Computed values

1. Li$_{2}$MnO$_{2}$ (#43): r²SCAN formation enthalpy -1.9 eV/atom